{"compound": "bixbyite indium oxide", "space_group": "Ia-3, cubic", "system": "complex of a Zn atom occupying an In lattice site and interstitial H, charge +1, spin 1/2, on the In site with 6 O at a mean 2.19 Å, about C1 symmetry, nucleus: In with 6 O at 2.14 to 2.21 Å, 2.16 Å from the atom with the most spin", "method": "DD-PBE0 on HSE06 geometries", "remark": "the isotropic part lacks core polarization", "isotropic ¹¹⁵In hyperfine coupling a [MHz]": -121, "axial ¹¹⁵In hyperfine coupling b (A∥ = a + 2b) [MHz]": -3.31}
{"compound": "InGaZnO4 (IGZO)", "space_group": "P2/m, monoclinic", "system": "antisite Zn on the In sublattice, Ga and Zn ordered in rows, charge 0, spin 1/2, on the In site with 6 O at a mean 2.19 Å, about C2h symmetry, nucleus: In with 6 O at 2.16 to 2.23 Å, 2.18 Å from the atom with the most spin, mean of 2 alike", "method": "r2SCAN on HSE06 geometries", "remark": "the isotropic part lacks core polarization", "isotropic ¹¹⁵In hyperfine coupling a [MHz]": -51.8, "axial ¹¹⁵In hyperfine coupling b (A∥ = a + 2b) [MHz]": 0.78}